Calculated properties

the aqueous cleavage of the Ga-N bond of Ga(NH2)2(NH3)-NHGa(NH2)2(NH3) (a cluster model of GaN) by H2O2 (keeping its O-O bond), 3 further explicit waters, etchant at 1 mol/L, a path on which the metal first binds the new group
functional: ωB97M-V/SMD//B3LYP-D4
remark: this method missed its lab check; includes the metal's uptake of water; the metal may hold too few waters; forms with a further bridge, which can be much lower, were left out
ΔE_elec of the reactant complex vs. separated reactants: -220.9 kJ mol⁻¹
Eel(TS1, Ga-O formation) − Eel(separated reactants): -189.8 kJ mol⁻¹
electronic energy of the uncleaved intermediate with a new non-water group attached to the metal, relative to the sum of the isolated reactant energies: -212.3 kJ mol⁻¹
ΔE(TS2, Ga–N cleavage) relative to separated reactants: -162.7 kJ mol⁻¹
electronic energy of the post-reaction complex with respect to the separated reactants: -220.6 kJ mol⁻¹

RhCl3/RhSi(011) (MnP-type, b < a < c setting, Si-terminated) with 20.2 Rh/nm² preadsorbed, surface cell area 1.58 nm²
functional: RPBE//rev-vdW-DF2
remark: the same calculation in rev-vdW-DF2 missed its lab check on clean surfaces; an adsorbed state may be short-lived; it may split as it lands
binding energy to the surface (negative if bound): -4.22 eV